DFT results

substitutional Si on Ti sites at the (011) twin boundary of C54-TiSi2, one antisite atom per 1.13 nm², with a the shortest axis and c the longest by RPBE (remark: not checked against measurements) => solute segregation energy to the energetically preferred site from a substitutional site in bulk TiSi2 (negative if bound) -0.79 eV